Simulation summary

GGA-PBEsol run on HfSSn2Te5, 2D form finished: mean NN distance = 2.771 Å, out-of-plane distance between the outermost atoms = 3.949 Å, a-axis length = 3.846 Å, b-axis length = 21.23 Å, mean bond length at the Te site for 3-fold coordination = 2.927 Å
GGA-PBE run on AlNiY (P-62m), (10-10) face, 6.0 Å slab finished: mean NN distance = 2.609 Å, extent of the slab's atomic coordinates along the surface normal = 4.706 Å, minimum interatomic distance = 2.498 Å
GGA-PBEsol run on Mg2CdZnS4 (R-3m), (11-20) surface, 5.5 Å film finished: mean NN distance = 2.502 Å, extent of the slab's atomic coordinates along the surface normal = 3.788 Å, minimum interatomic distance = 2.409 Å
GGA-PBE run on perovskite YTiO3 (Pnma), (100) surface, 11.4 Å film finished: mean NN distance = 2.034 Å, extent of the slab's atomic coordinates along the surface normal = 10.30 Å, minimum interatomic distance = 1.849 Å
PBE+D3(BJ) run on Sb4As3Br3 (C2/m), sheet, 2 layers finished: mean NN distance = 2.806 Å, out-of-plane distance between the outermost atoms = 16.59 Å, mean layer spacing = 9.456 Å
GGA-PBE run on Al6Co, (001)-oriented slab, t ≈ 13 Å, outermost Al atoms replaced with Ti finished: mean NN distance = 2.548 Å, out-of-plane distance between the outermost atoms = 11.61 Å, dNN between a substituted site and the rest of the film = 2.263 Å
GGA-PBEsol run on CoMn (R-3m), (10-10) face, 5.6 Å slab (remark: doubtful) finished: mean NN distance = 2.342 Å, extent of the slab's atomic coordinates along the surface normal = 4.687 Å, minimum interatomic distance = 2.283 Å
GGA-PBE run on fcc Fe, (1 1 0) face, 7.4 Å slab finished: mean NN distance = 2.451 Å, extent of the slab's atomic coordinates along the surface normal = 6.254 Å, minimum interatomic distance = 2.434 Å
GGA-PBEsol run on AlInO3 (R3c), (11-20) face, 5.2 Å slab finished: mean NN distance = 1.912 Å, extent of the slab's atomic coordinates along the surface normal = 4.343 Å, minimum interatomic distance = 1.833 Å
r²SCAN run on Mg3ZnCd2Te6 (Cm), (010) surface, 13.6 Å film finished: mean NN distance = 2.723 Å, extent of the slab's atomic coordinates along the surface normal = 11.87 Å, minimum interatomic distance = 2.620 Å
GGA-PBEsol run on zinc-blende CdSe (F-43m), (110) surface, 8.6 Å film finished: mean NN distance = 2.582 Å, extent of the slab's atomic coordinates along the surface normal = 6.878 Å, minimum interatomic distance = 2.575 Å
GGA-PBE run on AuCu (P-6m2), (11-20) surface, 8.6 Å film finished: mean NN distance = 2.585 Å, extent of the slab's atomic coordinates along the surface normal = 7.151 Å, minimum interatomic distance = 2.540 Å